Computed values

[DFT (r2SCAN)] Sc8Ge3PTe4 (space group R-3m): Sc 3d PDOS at EF (states/eV/Sc atom) = 0.34, Ge 4s PDOS at EF (states/eV/Ge atom) = 0.001, Ge 4p PDOS at EF (states/eV/Ge atom) = 0.075, P 3p PDOS at EF (states/eV/P atom) = 0.030, Te 5s PDOS at EF (states/eV/Te atom) = 0.001, Te 5p PDOS at EF (states/eV/Te atom) = 0.052
[r2SCAN + SOC] BaSrZr2O6 (barium strontium zirconium oxide) (space group P4/mmm): r²SCAN bandgap including SOC = 3.78 eV
[r2SCAN+rVV10] SrBiSb (space group Cmcm): Bi NQCC (absolute value) = 823 MHz, maximum bismuth nuclear quadrupole resonance (NQR) frequency = 137 MHz, antimony electric field gradient (Vzz) = -45.0 ×10²¹ V/m², EFG asymmetry (Sb) = 0.05, Sb NQCC (absolute value) = 591 MHz, maximum antimony nuclear quadrupole resonance (NQR) frequency = 177 MHz
[DFT (r2SCAN)] CoTeS2 (space group R-3m): ΔEf = -0.26 eV atom⁻¹
[DFT (r2SCAN)] Ba4TiIr2O10 (barium titanium iridium oxide) (space group Cmc21): number of electrons in occupied 2p states per O atom = 5.0, VBM-referenced center of mass of the occupied O 2p partial DOS = -3.58 eV
[DFT (r2SCAN)] Mg9InBi2 (space group P4/mmm): wavelength of the dip in R(λ) = 700 nm, dip reflectivity R_dip = 68 %
[DFT (r2SCAN)] Hf5Ru3 (space group P4/mmm): G = 88.2 GPa, modulus of elasticity in tension = 226 GPa, Poisson's ratio = 0.28, calculated density = 13.8 g/cc, bulk modulus of elasticity = 170 GPa, universal anisotropy index A^U = 0.18
[DFT (r2SCAN)] Ca8Mg2Pd intermetallic (space group C2/m): average volume per atom = 34.5 Å3/atom
[r2SCAN+rVV10] C13H8CuN4O6 (space group P-1): net magnetization = 0.038 T
[r2SCAN+rVV10] Rb2UAs2Se6 (space group C2/m): shortest As–Se bond length = 2.39 Å, shortest U–Se bond length = 2.55 Å, shortest Rb–Se bond length = 3.42 Å
[DFT (r2SCAN)] Ba3Pd2ScO9 (barium palladium scandium oxide) (space group P-3m1): number of electrons in occupied 2p states per O atom = 5.0, occupied O 2p band centre relative to EF = -2.14 eV
[r2SCAN+U] CuMg14MnO16 (copper magnesium manganese oxide) (space group Pmmm): Pugh ratio (K/G) = 1.49, longitudinal wave velocity = 9.01 km/s, S-wave velocity VS = 5.36 km/s, mean sound speed = 5.93 km/s, Debye temperature TD = 837 K, minimum lattice thermal conductivity = 2.5 W/m-K